Calculated properties

- Tl(0001) (P63/mmc)/TiCoSb(100) (F-43m): r²SCAN+rVV10 with HSE06 band edges (remark: this method failed a lab check: a barrier's change between two metals on one substrate) electron barrier 0.575 eV, hole barrier 0.825 eV
- Pm-3n Cr3Si(100) on Aea2 Si2CN4(100): r²SCAN+rVV10 with HSE06 band edges (remark: this method failed a lab check: a barrier's change between two metals on one substrate) electron barrier 2.99 eV, hole barrier 2.78 eV
- TbTe(100) (Fm-3m)/PbTiO3(210) (P4mm): r²SCAN+rVV10 with HSE06 band edges (remark: this method failed a lab check: a barrier's change between two metals on one substrate; 4f levels left out) electron barrier 0.145 eV, hole barrier 2.71 eV
- NiGe(101) (Pnma)/Ge(111) (Fd-3m): r²SCAN+rVV10 with HSE06 band edges (remark: this method failed a lab check: a barrier's change between two metals on one substrate) electron barrier 0.802 eV, hole barrier -0.131 eV; vs observed: NiGe on Ge: Schottky barrier for electrons = 0.5 eV (single crystal, (100) face, n-type, ideality factor 1.49, current-voltage), Schottky barrier for holes = 0.1 eV (film, 298 K, no sulfur segregation, approximate, I-V thermionic emission)
- Ag(100) (Fm-3m)/SiO2(100) (P43212), coincidence cell 4: r²SCAN+rVV10 with HSE06 band edges (remark: this method failed a lab check: a barrier's change between two metals on one substrate) electron barrier 4.17 eV, hole barrier 3.42 eV; vs observed: Ag on SiO2 (amorphous): Schottky barrier for electrons = 4.2 eV (film, SiO2 electron affinity taken as 0.9 eV, C-V)
- film of W(110) on LiTaO3(11−20) (lithium niobate type): r²SCAN+rVV10 with HSE06 band edges electron barrier 1.27 eV
- Cu(111) (Fm-3m)/SrCaGe(100) (Pnma): r²SCAN+rVV10 with HSE06 band edges (remark: this method failed a lab check: a barrier's change between two metals on one substrate) electron barrier 0.637 eV, hole barrier 0.219 eV
- La on BP(110): r²SCAN with HSE06 band edges (remark: this method failed a lab check: a barrier's change between two contacts on one III–V crystal; this method failed a lab check: a barrier's change between two nitrides or other such compounds on Si or Ge) electron barrier 1.24 eV, hole barrier 0.705 eV
- Pd2Si on CdS(000-1): r²SCAN with HSE06 band edges (remark: this method failed a lab check: a barrier's change between two contacts on one III–V crystal; this method failed a lab check: a barrier's change between two nitrides or other such compounds on Si or Ge) electron barrier 0.888 eV, hole barrier 1.28 eV
- amorphous Sc0.7Er0.3O1.5 on GaN: r²SCAN with hybrid band edges (remark: a learned potential made the glass; this method failed a lab check: barrier for electrons; 4f levels left out) electron barrier 1.65 eV
- Pd(100) (Fm-3m)/Sr2Nb2O7(010) (Cmc21), coincidence cell 2: r²SCAN+rVV10 with HSE06 band edges (remark: this method failed a lab check: a barrier's change between two metals on one substrate) electron barrier 0.235 eV, hole barrier 3.82 eV
- Cmcm ZrSi2(021) on P-4m2 AlGaAs2(112) [zincblende (110)]: r²SCAN+rVV10 with HSE06 band edges (remark: this method failed a lab check: a barrier's change between two metals on one substrate) electron barrier 0.697 eV, hole barrier 1.05 eV
- monolayer SnSe2 on Ta(110): r²SCAN+rVV10 with HSE06 band edges (remark: the sheet didn't stay whole; this method failed a lab check: a barrier's change between two contacts, against spectra) electron barrier 0.625 eV, hole barrier 0.810 eV
- LaSi on AlSb(110): r²SCAN with HSE06 band edges (remark: this method failed a lab check: a barrier's change between two contacts on one III–V crystal; this method failed a lab check: a barrier's change between two nitrides or other such compounds on Si or Ge) electron barrier 0.669 eV, hole barrier 0.902 eV
- TiSi2(010) (Cmcm)/BaAl2Te4(100) (P4/nbm), coincidence cell 2: r²SCAN+rVV10 with HSE06 band edges (remark: this method failed a lab check: a barrier's change between two metals on one substrate) electron barrier 0.686 eV, hole barrier 1.33 eV
- Co2Si(001) (Pnma)/Rb2PtS2(001) (Immm): r²SCAN+rVV10 with HSE06 band edges (remark: this method failed a lab check: a barrier's change between two metals on one substrate) electron barrier 1.92 eV, hole barrier 0.485 eV